Calculated properties

RbBa4Zr4N8F in I4/mmm, tetragonal | DFT (r2SCAN) | atomic volume: 19.0 Å^3/atom
Sr2RuC18H18Br6 in P-1 | r2SCAN+rVV10 | modulus of rigidity: 30 GPa | elastic modulus (E): 73 GPa